DFT results

crystal & symmetry & theory & result \\
\hline
YCu8In3 & R3m, rhombohedral & r2SCAN meta-GGA & interband ε2 (3 eV) 15; interband ε2 (5 eV) 6.6 \\
V2CuAl & P4/mmm, tetragonal & r2SCAN meta-GGA & interband ε2 (0.5 eV) 41; interband ε2 (0.75 eV) 21; interband ε2 (1 eV) 22; interband ε2 (1.25 eV) 16; interband ε2 (1.5 eV) 18; interband ε2 (2 eV) 23 \\
Ba2Cu4SnSb3 & P-4m2, tetragonal & r2SCAN meta-GGA & interband ε2 (3 eV) 15; interband ε2 (5 eV) 7.0 \\
Ba3Zn2Ga3 & C2/m, monoclinic & r2SCAN meta-GGA & interband ε2 (0.5 eV) 69; interband ε2 (0.75 eV) 39; interband ε2 (1 eV) 27; interband ε2 (1.25 eV) 25; interband ε2 (1.5 eV) 21; interband ε2 (2 eV) 12 \\